HfO₂(1̄11) in its monoclinic phase, terminated by 2.3 terminal and 2.3 bridging OH per square nanometre, with HCl then added at 6.1 per square nanometre, recoil ejection of HCl from the surface, kick along the outward normal to the group HCl as a whole, which has no covalent bonds to the surface and whose Cl is outermost, 1.31 nm² cell at 0 K by PBEsol on r2SCAN geometries (remark: not checked against measurements) -> energy to remove a neutral HCl fragment to infinity without any relaxation 0.40 eV
dissociation of adsorbed HCOOH into adsorbed HCOO and H on Ir(100) by r2SCAN+rVV10//rev-vdW-DF2 (remark: the same calculation in rev-vdW-DF2 missed its lab check) -> activation barrier relative to the adsorbed reactant 0.35 eV, ETS relative to the gas-phase reactant -0.70 eV
titanium-doped Hf₀.₇₅Zr₀.₂₅O₂ in the polar Pca2_1 phase, Ti on 3.12% of cation sites, stress-free, one quasi-random Hf23Zr8TiO64 cell, uniform polarization reversal through the tetragonal structure by r2SCAN+rVV10 -> mean anion shift relative to the cation sublattice 0.569 Å, average effective charge carried by an anion during switching -1.95 e
the reaction C2H2* → CHC* + H* on Ru/Si-terminated CsCl-type RuSi(110) precovered with 9.3 SiCl per nm², 0.97 nm² cell by harmonic transition-state theory on rev-vdW-DF2 (remark: this method missed its lab check on clean surfaces' barriers; the layer has a lower arrangement that the search missed; the surface itself rearranges; the layer rearranges into a lower form than its reference) -> log₁₀ of the reaction probability per gas-surface collision at 300 °C, without blocking by the layer -7.6
Si(100)-2×1 surface saturated with H–Si–Si–NH₂ dimers, all oriented the same way within a row, surface N atom (bonded to 2 H and Si, and to Si of the adsorbate; donating an H bond to N; 0.1 Å below the adsorbate-free surface's top heavy atom) beside intact adsorbed SiH2I2, coverage 0.85 per nm² by r2SCAN on r2SCAN+rVV10 geometries (remark: at best metastable, as a reacted form is lower) -> initial-state Bader charge of N (no core hole) -1.72 e, q_Bader(N) with the core hole (hole charge included) -1.49 e
α-cristobalite SiO2(101) with 4.9 single silanols per nm², etch step (*O)ZrF3 + HCl(g) → *OH + ZrClF3(g) (HCl breaking the last Zr-O back bond; once the site has reacted with 2 HF; Zr in place of the reacting Si atom; the site also has a dative bond to *OH), 1.63 nm² cell by RPBE//r2SCAN+rVV10 (remark: r2SCAN+rVV10 missed its lab check on barriers) -> energy barrier from the adsorbed reactants to the transition state 0.60 eV, TS energy relative to isolated reactants 0.85 eV, reverse barrier from the adsorbed products 0.63 eV, overall reaction barrier, taken as the greatest climb from any state to a later one on the energy profile including desorption 0.85 eV
ZnO (space group P6₃mc), wurtzite structure, in uniaxial strain normal to (10-10), lateral lattice held by DFT-r2SCAN -> ΔV/V0 at 16.5% tensile strain 16.5 %, ΔV/V0 at 18% tensile strain 18.0 %, ΔV/V0 at 21% tensile strain 21.0 %
bare (100)-oriented copper surface, surface Cu atom (bonded to 8 Cu, and to N of the adsorbate; 0.1 Å above the adsorbate-free surface's top heavy atom) beside intact adsorbed aniline, coverage 0.99 per nm² by RPBE ΔSCF on r2SCAN+rVV10 geometries (remark: its lab check passed, but had no case like this) -> binding energy of the Cu 2p3/2 photoemission line (zero at the Fermi level, calibrated using one measured line) 932.49 eV, Cu 2p3/2 binding energy shift relative to the substrate peak -0.32 eV
reaction Rh(acac)(cod)(g) + 21/2 O3(g) → Rh(s) + 11 CO2(g) + 2 CO(g) + 19/2 H2O(g), acac: acetylacetonate, cod: 1,5-cyclooctadiene by ωB97M(2) with measured sublimation enthalpies (remark: the same calculation in ωB97M-V missed its lab check) -> enthalpy of reaction at 298 K -86.07 eV
hydrogenated amorphous carbon (a-C:H) with 36% H (modelled as C96H54), reaction C=C + HBr → C(Br)-CH of one molecule with one C=C bond, at one 1.32 Å bond picked as typical, with the attacked C bonded to 3 C, and the double bond's other C to 3 C at angles of 116° and 126° to the bond by rev-vdW-DF2 on r2SCAN+rVV10 geometries (remark: the same calculation in r2SCAN+rVV10 missed its lab check on reaction energies; the glass is a bond-switching model) -> overall reaction energy from the free gas molecule and guest-free glass to the product (negative if downhill) 1.78 eV
bare (111)-oriented aluminum surface, C atom (in CH3; bonded to 3 H, and to Al of the surface) of the adsorbed product of the step OMe* → O* + CH3* (earlier: OMe is adsorbed alone), coverage 0.91 per nm² by RPBE ΔSCF on r2SCAN+rVV10 geometries (remark: its lab check passed, but had no case like this; the product may have lower forms) -> binding energy of the C 1s photoemission line (zero at the Fermi level, calibrated using one measured line) 283.39 eV
In-Ga-Zn oxide (amorphous, 5:1:6 metal atomic ratio), O atom (bonded to 2 In and 2 Zn; 3.30 Å from the defect) at interstitial H (charge +1; as a hydroxyl; nearest metals Zn at 2.4 Å, Ga at 2.6 Å, Zn at 2.6 Å, Zn at 2.7 Å and In at 2.8 Å) by DFT-r2SCAN (remark: not checked against measurements; a learned potential made the glass; without the cell's charged background, about 0.2 eV higher per unit of positive charge; with the core hole its sign may differ) -> O 1s XPS binding energy shift (initial-state approximation) referenced to the mean of all O sites in the defect-free film -0.12 eV, initial-state chemical shift of the O 1s XPS binding energy from the same atom's defect-free value -0.01 eV
diamond(100)-(2×1), with one H on each dimer atom, after replacing 4.0 H per nm² by Br, removal of one surface atom as CBr(g), 1.01 nm² cell by rev-vdW-DF2//r2SCAN+rVV10 (remark: not checked against measurements; an upper bound) -> E_removal (easiest site found, any ligands from the surface) 9.33 eV
IrO₂/o-Hf₀.₅Zr₀.₅O₂/IrO₂ stack in short circuit ((001)-oriented Pca2_1 film, O-terminated (100) electrodes), 8 cation planes thick, ordered alloy, rutile IrO2 strained to fit the film, abrupt single-domain model, polarization counted from cubic fluorite, with 1 O added for each outermost cation at its top interface, at the top electrode by RPBE on r2SCAN+rVV10 geometries (remark: the same calculation in r2SCAN+rVV10 missed its lab check; carriers spilled into the film in r2SCAN+rVV10, so barriers and fields reflect a pinned band edge, not the interface; includes any change in the interface's bonding) -> ΔΦB for electrons (P away from electrode − P toward electrode) -1.16 eV
the gas-phase dissociative ionization e⁻ + W(CO)5(py) → W(CO)5 + pyridine⁺ + 2 e⁻, py: pyridine by r2SCAN-D4//ωB97X-D3(BJ) (remark: not checked against measurements) -> thermodynamic energy threshold E_thr at 0 K 10.51 eV
AlN(101̄0) fully covered with Al-NH₂ and N-H groups (one NH₂ per top Al, one H per top N), surface N atom (bonded to 2 H and Al, and to Ga of the adsorbate; donating 2 H bonds to N; 0.1 Å above the adsorbate-free surface's top heavy atom) beside intact adsorbed GaMe3, coverage 1.08 per nm² by r2SCAN ΔSCF on r2SCAN+rVV10 geometries (remark: its lab check passed, but had no case like this) -> N 1s binding energy (referenced to the vacuum level of the adsorbate-free surface, calibrated to one measured line) 402.55 eV, N 1s binding energy shift relative to the substrate peak 1.68 eV, initial-state part of BE(N 1s) − BE(substrate N 1s) 0.85 eV, screening component of the substrate-referenced nitrogen 1s binding-energy shift 0.83 eV
amorphous InZnO_x (In/Zn = 2/1), O atom (bonded to 2 In and 2 Zn; 4.00 Å from the defect) at interstitial H (charge -1; as H on metal; nearest metals Zn at 2.0 Å, In at 2.0 Å, Zn at 2.0 Å, Zn at 2.3 Å and Zn at 3.1 Å) by DFT-r2SCAN (remark: such values missed their lab check; a learned potential made the glass; it may ionize in a larger cell; usually not the lowest form at this charge; the sign means little, as η is near 1) -> C_Q(¹⁷O) 1.84 MHz, ηQ 0.95
diffusion of the pair of substitutional Zn and a vacancy on Si sites in bulk C54 TiSi2 by DFT-r2SCAN (remark: not checked against measurements) -> migration energy 0.86 eV
amorphous In-Ga oxide (In:Ga = 1:5), O atom (bonded to 1 In and 2 Ga; 2.90 Å from the defect) at an O vacancy (charge 0; the missing O was bonded to 1 In and 2 Ga; nearest metals Ga at 1.5 Å, In at 1.8 Å, Ga at 2.3 Å, Ga at 3.2 Å and Ga at 3.4 Å) by DFT-r2SCAN (remark: not checked against measurements; a learned potential made the glass; with the core hole its sign may differ) -> O 1s XPS binding energy shift (initial-state approximation) referenced to the mean of all O sites in the defect-free film 0.17 eV, initial-state chemical shift of the O 1s XPS binding energy from the same atom's defect-free value -0.12 eV
clean (2×2)-reconstructed GaAs(111)A surface, reaction GaCl3(g) → GaCl2* + Cl* (dissociative adsorption; GaCl2 goes to the As atom and Cl to the Ga atom) at two bonded surface atoms (bare Ga and bare As), 1.66 nm² cell by HSE06-D3(BJ)//r2SCAN+rVV10 (remark: r2SCAN+rVV10 missed its lab check on barriers) -> activation barrier from the adsorbed state 0.09 eV, ETS relative to separated reactants -1.93 eV
a Ge dangling bond (backed by three Ge) with N in place of the Ge near the interface of GeO2 on Ge(001), 1.4 Å into the Ge from interface 2 by DFT-HSE06 (remark: one site in one model; this method missed its lab check) -> one third of the trace of the 73Ge hyperfine tensor A, atom with the most spin, charge state -1 -315.3 MHz
PdH(hfac)(g) → PdH(g) + hfac(g), hfac: hexafluoroacetylacetonato by r2SCAN-D4//ωB97X-D3(BJ) (remark: not checked against measurements) -> BDE at 0 K 3.05 eV
S on N's site with added H near the interface of Si3N4 on the polar faces of GaN, 3.9 Å into the GaN from interface 1, the Ga face, (0001), of GaN against Si3N4 by DFT-r2SCAN (remark: one site in one model; this method missed its lab check) -> equilibrium N-H bond length, charge state +2 1.013 Å, ωe of the N-H stretch, charge state +2 3504 cm⁻¹, anharmonic N-H stretch wavenumber, charge state +2 3353 cm⁻¹, harmonic N–²H stretching frequency, charge state +2 2560 cm⁻¹, anharmonic stretch wavenumber of the N-D bond, charge +2 2479 cm⁻¹
gas-phase dissociative electron attachment e⁻ + InCl(NEt2) → In(NEt2)⁻ + Cl by CCSD(T)//ωB97X-D3(BJ) (remark: not checked against measurements) -> thermodynamic energy threshold E_thr at 0 K 2.21 eV
HfZrO4 (space group Pc), Si on Hf's site, net spin 1 μB at charge -1 and 0 μB at charge -2 by HISS (remark: such values missed their lab check) -> vertical optical ionization energy, electron to the conduction band, initial charge state -2 2.20 eV
In-Ga-Zn oxide (amorphous, 4:1:1 metal atomic ratio), Zn atom (neighbours O at 1.83, 1.96 and 2.04 Å; nearest metal Ga at 2.67 Å; 1.85 Å from the defect) at an O vacancy (charge +1; the missing O was bonded to 2 In, 1 Ga and 1 Zn; nearest metals Zn at 1.9 Å, Ga at 2.0 Å, In at 2.5 Å, In at 2.7 Å and Ga at 3.2 Å) by DFT-r2SCAN (remark: a learned potential made the glass; the structure isn't a minimum in HSE06; this form is never the stable one in HSE06) -> l = 0 component of the spin population in the atom's PAW augmentation sphere 0.023 electrons, p component of the local spin magnetization in the PAW sphere 0.045 electrons, d spin density integrated over the atom's PAW sphere 0.024 electrons
the reaction SiH3Cl* → SiH2Cl* + H* on Si-terminated tetragonal WSi2(112) precovered with 8.0 Cl per nm², 1.24 nm² cell by rev-vdW-DF2 (remark: this method missed its lab check on clean surfaces' barriers; the layer has a lower arrangement that the search missed; the surface itself rearranges; the layer rearranges into a higher form than its reference, and a lower one may exist; may include a further rebuilding of the surface; the clean surface's value is doubtful; it binds differently on the clean surface) -> ETS(covered) − ETS(clean), both relative to the gas phase 1.12 eV
In-Ga-Zn oxide (amorphous, 1:2:1 metal atomic ratio), O atom (bonded to 1 In, 1 Ga and 1 Zn; 2.78 Å from the defect) at an O vacancy holding two H (charge +2; as one H on metal and a hydroxyl; the missing O was bonded to 2 Ga and 1 Zn; nearest metals Ga at 1.6 Å, Zn at 2.7 Å, Ga at 2.8 Å, Ga at 2.8 Å and Ga at 3.1 Å) by DFT-r2SCAN (remark: such values missed their lab check; a learned potential made the glass) -> C_Q(¹⁷O) 3.55 MHz, ηQ 0.23
monoclinic ZrO₂ (space group P2₁/c), Ca_Zr, charge -1, spin 1/2, about C1 symmetry, nucleus: Zr with 7 O at 2.05 to 2.24 Å, 2.22 Å from the atom with the most spin by r2SCAN on HSE06 geometries (remark: this charge is never the stable one) -> CQ(⁹¹Zr) -28.0 MHz, integrated spin magnetization in the atom's Voronoi volume -0.014 electrons
zinc-blende Si₀.₅Ge₀.₅ (space group F4̄3m), Mnᵢ, an ordered alloy, charge 0, spin 3/2, about C3v symmetry, nucleus: Mn with 4 Si at 2.43 to 2.53 Å and 6 Ge at 2.77 to 2.86 Å, part of the defect and with the most spin by DFT-HSE06 (remark: not checked against measurements; the ground state is unsure) -> CQ(⁵⁵Mn) 24.2 MHz, quadrupolar asymmetry parameter ηQ 0.00
In-Ga-Zn oxide (amorphous, 2:3:1 metal atomic ratio), O atom (bonded to 1 In and 2 Ga; 3.70 Å from the defect) at interstitial H (charge -1; as a hydroxyl; nearest metals Ga at 2.3 Å, Ga at 2.4 Å, In at 2.7 Å, In at 2.8 Å and In at 3.0 Å) by HSE06 on r2SCAN geometries (remark: such values missed their lab check; a learned potential made the glass; metals trap two of the electrons, and in HSE06 such forms are almost never as stable as charge +1; includes a lasting rearrangement of the glass) -> C_Q(¹⁷O) 4.60 MHz
c-BN, S_N-C_N complex, in its lowest form at each charge by DFT-HSE06 (remark: not checked against measurements) -> lowest principal value of the force dipole tensor at defect charge q = +1, Fermi level at the top of the valence band (positive when it dilates the crystal) 20.7 eV, intermediate principal value of the force dipole tensor (elastic dipole, positive for dilation of the crystal) in the +1 charge state, EF at the valence band top 30.1 eV, highest principal component of the elastic dipole tensor, P_max (charge state +1, Fermi level at the valence band maximum, positive for expansion of the host) 31.5 eV